Computed values

optB86b-vdW predicts that a neutral Se vacancy in Sb2SeTe2 (P21/m) (40-atom cell, from the pure elements) (remark: doubtful: it includes the strain energy of another functional's geometry) has a formation energy E_f of 1.48 eV.
DFT (r2SCAN) gives a Mg_Ni^{0} center in MgNi4As2 (P4_2/mnm) (28-atom simulation cell) a density of electronic states g(E) within roughly 0.4 eV on either side of the Fermi level of 0.579 states/eV per atom.
vdW-DF-cx gives a neutral Na-on-La antisite (site 1 of 2) in NaLa2TaO6 (R3) (30-atom cell) (remark: doubtful: the cell, or its vacuum, may be too small for this result) a highest spin magnetic moment among all atomic sites of 0.694 μB.
DFT-PBEsol gives an As_Sb^{0} center (site 1 of 3) in Ga5As2Sb3 (Cm) (30-atom simulation cell) (remark: doubtful: it relaxed to a cell whose proportions differ from the given one's by over 8%) a density of electronic states g(E) within roughly 0.4 eV on either side of the Fermi level of 0.043 states/eV per atom.
r²SCAN+rVV10 predicts that Pb4AtI7 (Cm) has a mean nearest-neighbour (NN) distance of astatine for a coordination number of 3 of 3.300 Å and a mean nearest-neighbour (NN) distance of iodine for a coordination number of 3 of 3.238 Å.
DFT (LDA) predicts that a Sb_In^{0} center (site 3 of 5) in In5P2Sb3 (Cm) (40-atom simulation cell) (remark: doubtful) has a net spin magnetic moment per cell of 0.129 μB and a highest spin magnetic moment among all atomic sites of 0.033 μB.
HISS predicts that a thin film exposing the (010) face of MgCd4Se5 (around 9 Å thick, {110} surface in the parent cubic setting) has a computed Eg of 2.90 eV.
MS2 gives the (100) surface plane of AcHO2 (P2_1) (17.0 Å slab) a computed Eg of 3.35 eV.
DFT (LDA) predicts that the (110) surface plane of MgZrPdCu (F-43m) (13.6 Å slab) has a density of electronic states g(E) within roughly 0.2 eV on either side of the Fermi level of 0.793 states/eV per atom.
DFT (r2SCAN) predicts that a Nb_Ti center in Sr3Ti2RuO9 (Cmmm) (on 1 of 4 sublattice sites) has an a-axis length of 5.565 Å, a cell parameter along the b axis of 16.70 Å, a unit-cell edge length c of 3.936 Å, an average of the 6 shortest interatomic distances from the doping site of 1.967 Å and a relative change in volume per atom of 1.683 %.
PET-MAD-S 1.6 (machine-learned potential) predicts that Pt substituting for Cu (4-fold site) in Ba2MgCu3Sb4 (C222) (1 in 9) has a substitutional energy of -0.59 eV.
DFT (r2SCAN) predicts that a Rb_Na center in K2Na2SeTe (P4mm) (on 1 of 8 sublattice sites) has a substitutional energy of 0.73 eV.
TASK predicts that MoTlOI4 (C2) (remark: not the ground state) has a reciprocal of the direction-averaged inverse hole effective mass of 0.703 m0 and a highest spin magnetic moment among all atomic sites of 1.021 μB.
hybrid DFT (HSE06) gives the (10-11) surface of Ce2N2Se (P-3m1) (6.1 Å film) a computed Eg of 1.52 eV.
DFT (r2SCAN) predicts that the (11-20) surface plane of Mg2Cd3S4Se (R3m) (6.2 Å slab) has an EA of 3.57 eV.
DFT-PBEsol predicts that the (100) surface of La5Ga2 (Ibam) (7.9 Å film) has a computed Eg of 0.00 eV.
DFT-PBEsol gives the (0001) surface plane of Mg2PtSn (P6_3/mmc) (4.2 Å slab) (remark: doubtful) a density of electronic states g(E) within roughly 0.2 eV on either side of the Fermi level of 0.369 states/eV per atom.
MGGAC predicts that the (010) surface of Al2Te3 (Cc) (6.3 Å film) has an EA of 4.11 eV.
DFT (r2SCAN) gives the (110) surface plane of Mg2Cr2O7 (C2/m) (4.9 Å slab) a computed Eg of 0.00 eV.
DFT-PBEsol gives SrPdAg4 (P-6m2) a density of electronic states g(E) within roughly 0.4 eV on either side of the Fermi level of 0.291 states/eV per atom.
DFT-PBEsol gives Mg2ZrRh (P4mm) a density of electronic states g(E) within roughly 0.2 eV on either side of the Fermi level of 0.846 states/eV per atom, a ⟨vF⟩ of 2.356 10⁵ m/s, a GH of 34.62 GPa, an aggregate Young's modulus Y (VRH) of 88.71 GPa, a C11 of 112.5 GPa and a C12 of 36.21 GPa.
PET-OMAD-S (machine-learned potential) gives Hg4SiGe3S4 (Cm) a S-wave velocity of the polycrystalline material of 1.278 km/s and a θD^el of 151.7 K.
DFT-PBEsol predicts that a thin film exposing the (001) face of ZrAgAl (roughly 11 angstroms thick, using the ordered phase's crystallographic axes, outermost silver atoms replaced by copper) has a work function Φ of 3.90 eV.
DFT (r2SCAN) predicts that Ni3RhAg2Cu6 (I4mm) has a net spin moment of 0.16 μ_B/atom.
hybrid DFT (HSE06) predicts that the (001) surface plane of Pt2Cu (Pnma) (8.1 Å slab) (remark: doubtful: it includes the strain energy of another functional's geometry) has a surface energy per unit area of 1.70 J m-2.
r²SCAN+SOC gives HfPd14Al (P4/mmm) a density of electronic states g(E) within roughly 0.4 eV on either side of the Fermi level of 0.903 states/eV per atom.
DFT (r2SCAN) predicts that an As_W^{0} center in WAs2 (C2/m) (As-rich limit, 36-atom supercell) has a formation energy E_f of 2.20 eV.
DFT-PBEsol gives a V_Ni^{0} center in Ni3Ga7 (Im-3m) (40-atom simulation cell) a density of electronic states g(E) within roughly 0.4 eV on either side of the Fermi level of 0.250 states/eV per atom.
WC gives the (001) surface plane of Pt2Ni5Ga2 (C2/m) (11.0 Å slab) (remark: doubtful: it includes the strain energy of another functional's geometry) a surface energy per unit area of 2.02 J m-2.
r²SCAN+SOC predicts that a Pt_S center (site 2 of 3) in Cu2C3S3 (P-1) (on 1 of 12 sublattice sites) has a density of electronic states g(E) within roughly 0.4 eV on either side of the Fermi level of 0.239 states/eV per atom.
DFT (r2SCAN) gives Br substituting for I in SrH4O2I2 (C2/m) (1 in 6) a computed maximum gap around the Fermi energy of 4.779 eV and a computed gap between the highest occupied and lowest unoccupied levels of 4.779 eV.
DFT (LDA) predicts that RbCl (R3m) has a computed maximum gap around the Fermi energy of 4.368 eV and a computed gap between the highest occupied and lowest unoccupied levels of 4.368 eV. As measured, RbCl (Fm-3m) has a band gap of 8.3 eV.